## AlNY₃ [Pm3̄m], silicon on the aluminum site, substitution level 1/8
HSE results
D(E) averaged from about 0.4 eV below to about 0.4 eV above EF: 0.365 states/eV per atom

## Ag₈P [I4/mmm]
HSE results
D(E) averaged from about 0.2 eV below to about 0.2 eV above EF: 0.231 states/eV per atom

## BiCa₂F [P2₁/c], (001) face, 10.3 Å thick film
HSE results
theoretical lowest direct bandgap: 2.138 eV

## C₂TiV, slab cut parallel to the (112̄0) plane, around 7 Å in thickness, indices relative to the ordered structure's axes
r²SCAN results
net spin moment: 0.16 μB/atom